formula  case  functional  remark  ²H quadrupole coupling C_Q (eQV_zz/h) [MHz]  η (EFG)
amorphous InGaZnO4 of low density (5.24 g/cm³)  H atom (of a hydroxyl; nearest O at 0.968 and 2.41 Å; its O has Ga at 1.96 Å (which has 5 O), Zn at 1.98 Å (4 O)) at interstitial H (charge -1; as a hydroxyl; nearest metals Ga at 2.4 Å, Zn at 2.5 Å, Ga at 3.1 Å, Ga at 3.6 Å and Zn at 3.6 Å)  HSE06 on r2SCAN geometries  such values missed their lab check, which had only other elements; a learned potential made the glass; it may ionize in a larger cell; metals trap two of the electrons, and in HSE06 such forms are almost never as stable as charge +1; includes a lasting rearrangement of the glass  0.293  0.06